Relaxed structures from a DFT study of S on O's site near the interface of amorphous Al2O3 on monolayer MoS2

They can include metastable forms and reference structures, such as a clean host or a free molecule. Learned potentials proposed many of the starting structures, and made any amorphous part.

A periodic cell (Al60H8Mo16O93S33, charge +1, net moment 1 μB), relaxed in r2SCAN+rVV10:
210
Lattice="12.6898 0 0 0 10.9897 0 0 0 19.6064" pbc="T T T"
S 3.649 1.624 1.51
S 6.812 1.624 1.507
S 9.983 1.622 1.509
S 2.051 4.374 1.517
S 5.229 4.37 1.503
S 8.396 4.373 1.498
S 11.579 4.374 1.491
S 0.474 7.126 1.484
S 3.657 7.114 1.498
S 6.814 7.12 1.511
S 9.974 7.13 1.498
S 2.075 9.864 1.52
S 5.236 9.866 1.513
S 8.396 9.866 1.509
S 11.54 9.867 1.522
S 0.44 1.629 1.586
Mo 11.575 6.212 3.038
Mo 2.065 0.714 3.072
Mo 5.23 0.709 3.07
Mo 8.395 0.707 3.065
Mo 11.557 0.7 3.085
Mo 0.463 3.479 3.088
Mo 3.646 3.456 3.067
Mo 6.815 3.456 3.064
Mo 9.99 3.468 3.054
Mo 2.061 6.213 3.053
Mo 5.231 6.196 3.067
Mo 8.4 6.2 3.06
Mo 0.456 8.948 3.051
Mo 3.659 8.937 3.064
Mo 6.82 8.951 3.071
Mo 9.977 8.953 3.076
S 0.466 1.632 4.638
S 3.647 1.624 4.623
S 6.814 1.628 4.628
S 9.98 1.639 4.613
S 2.062 4.395 4.625
S 5.231 4.365 4.628
S 8.405 4.371 4.622
S 11.563 4.41 4.601
S 0.468 7.12 4.608
S 3.645 7.11 4.624
S 6.818 7.114 4.626
S 9.993 7.115 4.613
S 2.052 9.843 4.586
S 5.231 9.866 4.629
S 8.397 9.87 4.636
S 11.572 9.856 4.633
H 1.895 10.749 6.552
H 8.341 7.026 6.779
H 8.866 1.96 6.924
H 3.185 2.327 7.303
O 11.449 3.54 7.266
O 2.228 2.671 7.354
O 2.207 10.985 7.438
O 10.573 9.114 7.648
O 9.343 1.735 7.727
O 11.707 6.545 7.718
O 8.549 6.91 7.718
O 12.275 0.688 7.788
O 4.727 2.093 7.783
O 0.762 8.921 7.876
Al 11.124 2.059 8.034
O 6.721 4.583 8.013
O 3.955 4.847 8.015
O 1.137 5.368 8.068
Al 1.26 1.386 8.244
Al 12.082 4.842 8.171
Al 10.274 7.515 8.174
Al 11.991 9.911 8.179
Al 0.775 7.157 8.277
O 2.767 7.62 8.3
Al 5.326 3.638 8.397
Al 2.336 4.138 8.371
Al 2.563 9.442 8.381
O 4.512 9.973 8.366
O 5.653 7.189 8.528
Al 7.152 6.112 8.613
Al 5.204 0.676 8.688
Al 4.012 6.456 8.718
O 6.859 1.199 9.148
O 0.458 2.765 9.262
Al 5.473 8.784 9.287
Al 8.612 1.575 9.37
O 2.291 1.162 9.676
O 10.665 2.014 9.782
O 11.627 4.751 9.899
O 10.15 7.148 9.876
O 9.317 0.057 9.995
O 0.23 7.344 10.013
O 12.044 9.996 9.98
O 2.727 3.843 10.061
O 6.783 9.503 10.112
O 5.332 3.464 10.21
O 2.221 9.722 10.155
O 7.58 6.227 10.34
O 4.849 0.621 10.482
O 3.809 6.171 10.481
Al 1.71 2.554 10.616
Al 11.033 0.325 10.725
O 8.056 2.639 10.692
Al 11.814 3.101 10.706
Al 11.575 6.315 10.736
Al 0.726 8.92 10.724
O 4.65 8.613 10.834
Al 3.131 0.224 10.918
Al 6.252 1.973 10.892
Al 8.119 10.223 10.908
Al 4.075 4.475 11.103
Al 8.961 7.114 11.259
O 12.423 1.205 11.425
Al 3.493 7.551 11.588
O 8.987 8.861 11.592
Al 5.586 10.014 11.711
O 0.587 3.323 11.834
Al 6.851 5.683 11.856
O 7.034 0.264 11.959
O 1.819 7.896 12.047
O 2.546 1.664 12.105
Al 8.86 3.213 12.117
O 10.604 3.546 12.101
O 10.304 6.286 12.112
O 12.63 5.738 12.312
O 5.321 5.048 12.382
O 3.869 10.382 12.372
O 10.297 10.988 12.421
O 2.974 4.295 12.594
O 5.848 2.358 12.66
O 7.723 4.391 12.732
S 12.12 8.864 12.675
O 7.815 6.861 12.769
Al 0.699 1.605 12.869
Al 9.976 9.331 12.93
Al 1.093 4.424 13.137
Al 11.013 4.999 13.146
O 4.069 7.168 13.249
O 6.163 9.125 13.18
O 8.762 1.945 13.305
Al 0.73 7.053 13.258
Al 3.251 2.714 13.627
O 1.356 0.059 13.73
Al 10.269 1.173 13.727
Al 7.047 1.336 13.67
Al 6.095 3.886 13.775
Al 3.102 10.824 13.829
Al 3.61 5.567 13.956
O 11.986 1.555 14.109
O 1.782 5.827 14.1
O 1.496 2.856 14.15
Al 8.172 5.837 14.17
Al 4.897 8.421 14.155
O 12.231 4.384 14.397
O 9.691 4.891 14.379
O 9.14 8.981 14.384
O 3.756 1.267 14.618
O 4.337 3.913 14.571
O 6.607 5.343 14.831
O 12.323 7.06 14.769
Al 7.376 9.288 14.767
O 6.869 0.024 14.868
O 6.841 2.682 14.889
O 3.617 9.49 14.884
O 11.669 9.753 15.01
Al 0.25 10.954 15.096
O 9.758 0.486 15.225
Al 12.615 2.817 15.412
O 6.003 8.303 15.503
O 3.81 6.032 15.726
Al 0.032 5.61 15.834
O 8.455 6.646 15.855
Al 12.544 8.342 16.01
Al 9.93 9.817 15.974
Al 9.889 4.277 16.052
O 1.163 9.577 16.117
O 0.528 1.277 16.27
O 10.808 2.793 16.252
Al 4.106 1.415 16.368
Al 4.278 4.432 16.45
Al 9.992 6.961 16.491
Al 2.884 9.525 16.483
O 8.188 9.685 16.514
O 0.667 4.08 16.578
Al 7.021 5.533 16.628
Al 7.043 0.083 16.729
Al 9.839 1.385 16.729
Al 6.981 2.799 16.651
O 10.997 5.565 16.652
O 3.317 2.924 16.772
O 8.314 4.178 16.812
O 0.994 6.936 16.79
O 10.866 8.37 16.814
O 5.726 1.369 16.956
Al 2.735 6.643 17.025
O 5.859 4.145 17.081
O 3.03 0.178 17.174
O 8.155 1.497 17.197
Al 5.575 8.132 17.203
O 3.652 8.179 17.336
O 10.548 10.955 17.484
Al 2.006 3.732 17.628
Al 1.4 0.764 17.689
O 6.33 6.714 17.718
O 5.905 9.841 17.726
O 2.985 5.142 17.902
H 11.327 10.789 18.046
H 5.342 10.269 18.38
O 1.573 2.315 18.607
O 0.369 10.733 18.607
H 0.659 10.059 19.223
H 1.019 2.306 19.414

A periodic cell (Al60H8Mo16O93S33, charge +3, net moment 1 μB), relaxed in r2SCAN+rVV10:
210
Lattice="12.6898 0 0 0 10.9897 0 0 0 19.6064" pbc="T T T"
S 0.62 6.896 1.541
S 3.809 6.892 1.537
S 0.598 1.406 1.644
S 3.795 1.405 1.553
S 6.971 1.402 1.564
S 10.138 1.397 1.577
S 5.385 4.146 1.555
S 8.555 4.145 1.567
S 11.729 4.146 1.559
S 2.209 4.155 1.578
S 6.973 6.894 1.557
S 10.132 6.903 1.561
S 2.215 9.645 1.555
S 5.391 9.645 1.555
S 8.554 9.647 1.564
S 11.697 9.647 1.576
Mo 2.218 0.485 3.117
Mo 5.378 0.489 3.111
Mo 8.547 0.483 3.125
Mo 11.71 0.474 3.144
Mo 3.8 3.237 3.116
Mo 6.964 3.234 3.119
Mo 10.143 3.236 3.124
Mo 2.218 5.995 3.097
Mo 5.383 5.976 3.105
Mo 8.551 5.978 3.114
Mo 11.724 5.985 3.105
Mo 0.61 8.724 3.095
Mo 3.809 8.716 3.095
Mo 6.97 8.729 3.111
Mo 10.13 8.731 3.128
Mo 0.622 3.255 3.151
S 11.719 4.169 4.644
S 0.63 6.903 4.648
S 2.213 9.61 4.62
S 0.628 1.402 4.68
S 3.802 1.402 4.659
S 6.958 1.403 4.675
S 10.131 1.402 4.679
S 8.548 4.149 4.674
S 2.228 4.184 4.661
S 5.383 4.153 4.67
S 3.806 6.896 4.659
S 6.96 6.897 4.662
S 10.14 6.897 4.661
S 5.381 9.643 4.66
S 8.545 9.642 4.68
S 11.727 9.624 4.676
H 1.954 10.713 6.507
H 8.4 6.863 6.719
O 2.335 0.002 7.35
H 3.309 2.398 7.255
H 9.27 2.629 7.278
O 2.33 2.704 7.261
O 11.403 3.667 7.278
O 10.59 9.225 7.604
O 4.769 2.091 7.732
O 11.705 6.692 7.679
O 8.592 6.859 7.667
O 12.38 0.749 7.791
O 9.557 1.958 7.909
O 0.808 9.001 7.851
O 6.71 4.578 8.016
O 1.123 5.445 8.032
Al 1.401 1.399 8.123
O 3.901 4.814 8.052
Al 12.061 5.006 8.11
Al 10.238 7.626 8.14
Al 12.032 9.991 8.154
Al 11.428 2.229 8.266
Al 0.815 7.243 8.262
O 2.784 7.642 8.274
Al 2.676 9.47 8.341
O 4.6 9.962 8.336
Al 5.304 3.64 8.405
Al 2.231 4.117 8.399
O 5.656 7.166 8.447
Al 7.163 6.123 8.588
Al 5.234 0.677 8.655
Al 4.027 6.454 8.665
O 0.518 2.858 9.027
O 6.88 1.211 9.117
Al 5.692 8.795 9.177
Al 8.598 1.604 9.369
O 7.288 9.26 9.482
O 2.333 1.247 9.614
O 11.573 4.934 9.842
O 10.095 7.29 9.846
O 9.443 0.185 10.019
O 10.958 2.107 10.037
O 0.22 7.442 9.992
O 12.062 10.025 9.952
O 2.588 3.88 10.119
O 2.306 9.807 10.081
O 5.272 3.417 10.211
O 7.591 6.217 10.318
O 3.912 6.214 10.445
O 4.847 0.625 10.454
Al 1.541 2.509 10.579
Al 8.175 10.153 10.648
O 8.073 2.664 10.709
Al 11.504 6.508 10.705
Al 0.791 9.032 10.65
Al 11.185 0.395 10.792
O 4.97 8.696 10.825
Al 3.122 0.31 10.888
Al 6.275 1.928 10.882
Al 11.615 3.509 10.862
Al 4.013 4.482 11.069
Al 8.892 7.227 11.243
O 0.158 0.938 11.395
Al 3.717 7.632 11.506
O 9.002 8.953 11.641
O 7.028 0.141 11.672
O 0.426 3.297 11.829
Al 6.826 5.69 11.815
O 2.007 7.962 11.804
Al 5.531 10.138 11.837
O 2.57 1.75 12.114
O 10.281 6.484 12.12
Al 8.798 3.249 12.174
O 10.473 3.805 12.182
O 12.592 5.779 12.224
O 5.297 5.027 12.334
O 3.805 10.418 12.365
O 10.463 0.029 12.469
O 2.886 4.388 12.599
O 5.949 2.318 12.67
O 7.726 6.916 12.733
S 12.244 8.854 12.708
O 7.679 4.439 12.785
Al 0.746 1.597 12.915
Al 0.925 7.087 12.851
Al 10.019 9.371 12.989
Al 0.987 4.461 13.141
O 4.091 7.21 13.238
O 8.766 1.94 13.348
Al 10.936 5.262 13.257
O 6.083 9.25 13.291
Al 3.193 2.781 13.6
O 1.386 0.14 13.845
Al 10.265 1.15 13.796
Al 7.06 1.477 13.826
Al 6.071 3.968 13.752
Al 3.503 5.641 13.926
Al 3.109 10.903 13.856
O 1.682 5.993 13.99
O 11.963 1.623 14.079
O 1.45 2.928 14.143
Al 8.065 5.957 14.195
Al 4.824 8.471 14.217
O 12.174 4.459 14.377
O 9.073 9.091 14.429
O 4.317 3.964 14.505
O 9.612 5.035 14.464
O 3.742 1.363 14.633
Al 7.288 9.366 14.814
O 11.708 9.739 14.783
O 6.813 0.128 14.911
O 6.814 2.826 14.948
O 6.505 5.448 14.857
O 11.63 6.988 14.906
O 3.518 9.534 14.903
Al 0.206 0.008 15.12
O 9.807 0.469 15.32
Al 12.514 2.873 15.41
O 5.91 8.367 15.565
O 3.608 5.991 15.751
O 8.416 6.777 15.823
Al 12.49 5.626 15.891
Al 12.394 8.381 15.899
Al 10.137 7.004 16.04
Al 9.774 4.355 16.149
Al 9.715 9.84 16.144
O 10.692 2.849 16.225
O 1.004 9.656 16.237
O 0.384 1.33 16.299
Al 4.305 4.447 16.289
Al 3.994 1.53 16.402
O 0.849 7.019 16.541
Al 2.755 9.593 16.493
O 0.557 4.121 16.561
O 8.002 9.77 16.585
Al 6.913 2.928 16.719
Al 6.989 5.687 16.667
Al 6.903 0.193 16.779
Al 9.766 1.449 16.783
O 3.247 3.09 16.787
O 10.873 5.567 16.805
O 10.755 8.491 16.769
O 8.208 4.282 16.895
O 5.621 1.502 16.989
Al 2.554 6.687 17.033
O 5.785 4.273 17.117
O 2.915 0.272 17.157
O 8.066 1.583 17.199
O 3.507 8.223 17.323
Al 5.45 8.223 17.256
Al 1.895 3.863 17.648
O 10.362 0.04 17.657
Al 1.276 0.824 17.71
O 5.72 9.961 17.747
O 6.248 6.83 17.773
O 2.576 5.357 18.134
H 11.157 10.883 18.19
H 5.105 10.406 18.339
O 1.477 2.392 18.596
H 0.407 9.864 18.713
O 0.384 10.818 18.802
H 1.005 2.401 19.444

A periodic cell (Al60H8Mo16O93S33, charge +3, net moment 1 μB), relaxed in r2SCAN+rVV10:
210
Lattice="12.6898 0 0 0 10.9897 0 0 0 19.6064" pbc="T T T"
S 3.804 1.386 1.537
S 6.982 1.383 1.547
S 5.396 4.127 1.538
S 11.74 4.127 1.544
S 0.629 6.878 1.526
S 3.819 6.872 1.52
S 6.984 6.875 1.54
S 10.143 6.884 1.546
S 2.224 9.626 1.538
S 5.401 9.627 1.536
S 8.566 9.628 1.548
S 0.607 1.384 1.63
S 10.149 1.379 1.562
S 2.219 4.135 1.561
S 8.566 4.126 1.551
S 11.707 9.627 1.564
Mo 2.228 0.465 3.102
Mo 5.389 0.47 3.094
Mo 8.558 0.465 3.109
Mo 11.72 0.455 3.131
Mo 0.633 3.235 3.134
Mo 3.811 3.218 3.1
Mo 6.974 3.215 3.102
Mo 10.153 3.217 3.109
Mo 2.228 5.975 3.08
Mo 5.393 5.958 3.088
Mo 8.562 5.959 3.098
Mo 11.734 5.966 3.091
Mo 0.621 8.705 3.081
Mo 3.82 8.698 3.078
Mo 6.98 8.711 3.093
Mo 10.14 8.71 3.114
S 3.813 1.383 4.643
S 2.238 4.165 4.644
S 11.731 4.15 4.63
S 0.641 6.883 4.634
S 3.816 6.878 4.641
S 6.972 6.879 4.646
S 10.148 6.876 4.648
S 2.225 9.591 4.606
S 5.391 9.623 4.643
S 0.639 1.383 4.664
S 6.968 1.384 4.658
S 10.141 1.384 4.665
S 5.393 4.134 4.653
S 8.559 4.13 4.658
S 8.554 9.623 4.663
S 11.737 9.605 4.663
H 1.923 10.72 6.497
H 8.323 7.038 6.753
H 3.292 2.409 7.245
H 9.239 2.534 7.245
O 2.315 0.007 7.335
O 2.314 2.716 7.262
O 11.38 3.654 7.278
O 10.566 9.24 7.606
O 4.769 2.114 7.715
O 11.675 6.689 7.668
O 8.545 6.965 7.693
O 12.372 0.747 7.777
O 0.785 9.001 7.84
O 9.544 1.913 7.916
O 6.698 4.629 8.009
O 3.899 4.851 8.01
O 1.1 5.444 8.013
Al 1.391 1.402 8.125
Al 12.036 5.001 8.096
Al 12.014 9.999 8.143
Al 0.793 7.242 8.242
Al 10.235 7.644 8.154
Al 11.412 2.216 8.262
O 2.776 7.658 8.252
Al 2.642 9.482 8.337
O 4.589 9.997 8.337
Al 5.296 3.674 8.369
Al 2.24 4.145 8.375
O 5.669 7.235 8.485
Al 7.156 6.156 8.607
Al 5.229 0.71 8.658
Al 4.026 6.483 8.653
O 0.488 2.834 9.04
O 6.868 1.248 9.136
Al 5.579 8.831 9.272
Al 8.584 1.611 9.393
O 2.354 1.249 9.601
O 11.548 4.929 9.828
O 10.075 7.322 9.862
O 12.028 10.027 9.944
O 10.921 2.088 10.03
O 0.191 7.436 9.963
O 9.383 0.184 10.083
O 2.582 3.883 10.09
O 6.912 9.52 10.105
O 2.259 9.824 10.072
O 5.253 3.453 10.17
O 7.579 6.287 10.331
O 3.864 6.185 10.411
O 4.874 0.634 10.459
Al 1.553 2.512 10.56
Al 0.765 9.021 10.63
O 8.053 2.694 10.719
Al 11.485 6.5 10.697
Al 11.155 0.384 10.807
Al 11.609 3.493 10.838
O 4.737 8.666 10.813
Al 3.138 0.301 10.888
Al 6.227 2.017 10.877
Al 8.194 10.286 10.979
Al 4 4.487 11.059
Al 8.899 7.263 11.296
O 0.125 0.923 11.392
Al 3.625 7.55 11.517
Al 5.595 10.082 11.712
O 0.418 3.277 11.808
Al 6.816 5.722 11.821
O 1.944 7.922 11.79
O 9.055 8.973 11.754
O 7.034 0.31 11.973
O 2.556 1.748 12.09
O 10.278 6.465 12.115
Al 8.792 3.264 12.187
O 10.474 3.793 12.166
O 12.578 5.753 12.21
O 5.283 5.061 12.305
O 3.856 10.445 12.355
O 10.432 0.038 12.493
O 5.824 2.403 12.635
O 2.867 4.393 12.582
S 12.253 8.841 12.662
O 7.661 4.453 12.773
O 7.733 6.923 12.755
Al 0.742 1.594 12.899
Al 0.882 7.062 12.866
Al 0.972 4.44 13.128
Al 10.101 9.378 13.118
Al 10.926 5.242 13.244
O 4.027 7.188 13.248
O 6.103 9.18 13.2
O 8.749 1.968 13.364
Al 3.199 2.776 13.57
Al 6.985 1.393 13.678
Al 6.043 3.955 13.729
O 1.379 0.133 13.815
Al 10.235 1.175 13.811
Al 3.111 10.908 13.824
Al 3.458 5.63 13.952
O 1.64 5.969 14.004
O 11.951 1.611 14.064
O 1.444 2.917 14.122
Al 4.805 8.486 14.143
Al 8.047 5.927 14.194
O 12.155 4.437 14.364
O 9.599 5.016 14.446
O 4.285 3.973 14.492
O 9.063 9.05 14.484
O 3.717 1.367 14.62
O 11.681 9.711 14.691
O 6.483 5.42 14.847
Al 7.262 9.334 14.779
O 6.776 0.089 14.869
O 6.762 2.758 14.878
O 11.609 6.976 14.873
O 3.505 9.535 14.869
Al 0.173 10.988 15.07
O 9.826 0.427 15.326
Al 12.497 2.856 15.399
O 5.872 8.347 15.507
O 3.56 5.96 15.776
O 8.394 6.742 15.826
Al 12.472 5.61 15.872
Al 12.369 8.366 15.865
Al 10.112 6.997 16.013
Al 9.755 4.339 16.13
O 10.667 2.827 16.207
O 0.965 9.641 16.175
Al 9.643 9.822 16.195
O 0.347 1.304 16.274
Al 4.289 4.423 16.274
Al 3.953 1.52 16.386
Al 2.72 9.58 16.446
O 0.534 4.104 16.547
O 0.811 7.011 16.528
Al 6.885 2.892 16.644
O 7.935 9.745 16.59
Al 6.844 0.175 16.728
Al 6.963 5.656 16.653
O 10.742 8.49 16.741
Al 9.732 1.432 16.774
O 3.219 3.086 16.791
O 10.853 5.559 16.779
O 8.184 4.245 16.852
O 5.58 1.484 16.959
Al 2.509 6.672 17.045
O 2.872 0.255 17.128
O 8.027 1.554 17.148
O 5.771 4.239 17.093
Al 5.404 8.205 17.2
O 3.46 8.212 17.292
Al 1.863 3.857 17.648
O 10.278 0.023 17.698
Al 1.238 0.806 17.687
O 6.197 6.811 17.73
O 5.649 9.941 17.693
O 2.495 5.36 18.168
H 11.109 10.864 18.175
H 5.027 10.381 18.282
O 1.435 2.372 18.575
H 0.376 9.838 18.7
O 0.338 10.794 18.765
H 0.976 2.373 19.431

A periodic cell (Al60H8Mo16O93S33, charge +4), relaxed in r2SCAN+rVV10:
210
Lattice="12.6898 0 0 0 10.9897 0 0 0 19.6064" pbc="T T T"
S 0.578 6.944 1.548
S 10.092 1.448 1.578
S 0.555 1.458 1.647
S 3.749 1.455 1.566
S 6.921 1.453 1.57
S 2.162 4.202 1.594
S 5.336 4.196 1.565
S 8.506 4.196 1.572
S 11.685 4.196 1.564
S 3.762 6.94 1.55
S 6.924 6.944 1.565
S 10.086 6.953 1.565
S 2.173 9.694 1.567
S 5.343 9.696 1.563
S 8.507 9.697 1.569
S 11.653 9.696 1.58
Mo 2.171 0.535 3.127
Mo 5.331 0.539 3.121
Mo 8.5 0.534 3.127
Mo 11.666 0.524 3.145
Mo 3.754 3.286 3.129
Mo 6.917 3.285 3.124
Mo 10.095 3.287 3.125
Mo 2.172 6.042 3.109
Mo 5.336 6.026 3.115
Mo 8.504 6.028 3.118
Mo 11.678 6.037 3.108
Mo 0.565 8.773 3.101
Mo 3.764 8.765 3.106
Mo 6.923 8.78 3.115
Mo 10.085 8.78 3.13
Mo 0.573 3.304 3.16
S 11.668 4.222 4.643
S 2.167 9.659 4.628
S 0.578 1.45 4.686
S 3.754 1.45 4.67
S 6.914 1.454 4.679
S 10.087 1.452 4.674
S 2.179 4.229 4.674
S 5.338 4.202 4.678
S 8.503 4.201 4.676
S 3.76 6.945 4.669
S 6.917 6.949 4.668
S 10.094 6.948 4.663
S 0.582 6.953 4.654
S 5.336 9.691 4.668
S 8.5 9.693 4.682
S 11.681 9.675 4.678
H 1.786 10.704 6.568
H 8.271 7.122 6.749
H 9.082 2.521 7.157
H 3.214 2.374 7.303
O 2.245 2.705 7.338
O 11.467 3.595 7.25
O 2.225 0.011 7.375
O 10.553 9.188 7.595
O 4.734 2.111 7.744
O 11.709 6.644 7.675
O 8.52 6.965 7.671
O 12.303 0.705 7.832
O 9.446 1.934 7.827
O 0.757 8.987 7.89
O 6.704 4.608 7.961
O 3.922 4.868 8.026
Al 12.078 4.952 8.093
O 1.131 5.429 8.053
Al 10.241 7.584 8.113
Al 1.307 1.391 8.203
Al 11.279 2.15 8.183
Al 11.969 9.941 8.207
Al 0.8 7.229 8.289
O 2.749 7.664 8.288
Al 5.306 3.668 8.369
Al 2.298 4.163 8.389
Al 2.582 9.492 8.382
O 4.495 9.998 8.374
O 5.624 7.208 8.535
Al 7.131 6.14 8.571
Al 5.206 0.703 8.678
Al 3.978 6.483 8.718
O 6.863 1.24 9.143
O 0.421 2.791 9.197
Al 5.44 8.8 9.306
Al 8.596 1.628 9.376
O 2.327 1.195 9.634
O 11.594 4.86 9.818
O 10.119 7.226 9.813
O 10.798 2.04 9.939
O 9.353 0.136 9.98
O 0.227 7.417 10.033
O 11.98 9.934 10.017
O 2.644 3.866 10.09
O 6.75 9.55 10.099
O 5.287 3.491 10.175
O 2.242 9.768 10.162
O 7.601 6.229 10.284
O 4.862 0.666 10.469
O 3.73 6.211 10.476
Al 1.642 2.52 10.588
O 8.054 2.659 10.733
Al 11.753 3.33 10.706
Al 11.532 6.418 10.663
Al 0.744 9.006 10.736
Al 11.131 0.366 10.775
Al 8.103 10.303 10.828
Al 3.153 0.282 10.922
Al 6.221 2.021 10.873
O 4.644 8.623 10.873
Al 4.028 4.518 11.087
Al 8.937 7.172 11.202
O 0.031 0.928 11.426
O 8.94 8.923 11.526
Al 3.456 7.575 11.605
Al 5.604 10.03 11.725
O 0.501 3.274 11.815
Al 6.872 5.688 11.795
O 7.05 0.28 11.976
O 2.606 1.754 12.082
O 10.559 3.663 12.085
O 10.327 6.413 12.07
O 1.766 7.97 12.067
Al 8.851 3.209 12.172
O 12.613 5.733 12.241
O 5.341 5.066 12.297
O 10.314 0.054 12.433
O 3.911 10.453 12.386
O 5.852 2.406 12.638
O 2.904 4.413 12.614
O 7.807 6.898 12.699
O 7.748 4.436 12.768
Al 0.784 1.582 12.858
S 12.03 8.965 12.865
Al 9.83 9.406 12.895
Al 1.038 4.413 13.106
Al 11 5.094 13.113
Al 0.648 7.059 13.165
O 6.124 9.132 13.215
O 3.979 7.168 13.3
O 8.807 1.969 13.426
Al 3.262 2.764 13.591
Al 7.018 1.389 13.671
Al 6.096 3.966 13.722
O 1.495 0.143 13.784
Al 10.309 1.154 13.796
Al 3.213 10.903 13.873
Al 3.446 5.619 14.029
O 12.043 1.529 14.074
O 1.51 2.884 14.123
Al 8.133 5.919 14.141
O 1.615 5.881 14.151
Al 4.834 8.434 14.173
O 12.209 4.359 14.326
O 9.747 5.097 14.403
O 9.075 9.087 14.402
O 12.173 9.546 14.42
O 4.343 3.99 14.504
O 3.804 1.373 14.659
O 12.045 7.002 14.733
O 6.582 5.431 14.835
Al 7.275 9.323 14.769
O 6.826 0.084 14.864
O 6.799 2.76 14.866
O 3.57 9.524 14.919
Al 0.315 0.045 15.048
O 10.092 0.327 15.323
Al 12.626 2.841 15.381
O 5.923 8.332 15.525
O 8.536 6.783 15.742
Al 0.074 5.586 15.754
O 3.656 5.952 15.844
Al 10.283 6.953 15.779
Al 12.611 8.327 15.933
Al 9.939 4.343 16.084
O 10.793 2.8 16.192
O 1.052 9.7 16.25
Al 9.691 9.778 16.183
O 0.46 1.308 16.284
Al 4.438 4.42 16.288
Al 4.073 1.527 16.428
O 0.709 4.089 16.508
O 10.89 8.479 16.496
Al 2.83 9.589 16.515
Al 7.029 2.904 16.615
O 11.076 5.601 16.604
Al 7.111 5.674 16.628
O 0.987 7.019 16.612
O 7.999 9.725 16.561
Al 6.939 0.183 16.721
Al 9.887 1.382 16.756
O 3.369 3.099 16.842
O 8.349 4.266 16.779
O 5.709 1.498 16.985
O 8.172 1.542 17.057
O 5.932 4.255 17.091
O 2.98 0.268 17.177
Al 2.665 6.67 17.157
Al 5.535 8.212 17.236
O 3.587 8.226 17.364
Al 1.329 0.807 17.713
Al 1.992 3.857 17.674
O 6.366 6.824 17.726
O 5.77 9.952 17.716
O 10.325 10.938 17.72
H 11.168 10.792 18.181
O 2.595 5.349 18.259
H 5.17 10.383 18.334
O 1.525 2.379 18.589
O 0.381 10.833 18.786
H 0.505 9.886 18.86
H 1.05 2.389 19.437
